DFT results

As measured, NiSO4 (Cmcm) has a formation enthalpy of -213 kcal/mol (298 K, dissociation pressure). Within optB88-vdW, NiSO4 (Cmcm) is found to have a formation energy of -1.2 eV atom⁻¹.